crystal	symmetry	case	theory	mean density of states in a window of roughly ±0.2 eV centred on EF [states/eV per atom]
MoRu6Al5	Immm, no. 71	(001) slab, 6.3 Å slab	DFT-r2SCAN	0.678